Simulation summary

[HSE06] cubic MgRhZnGa (space group F4̄3m, No. 216): formation energy = -0.42 eV/atom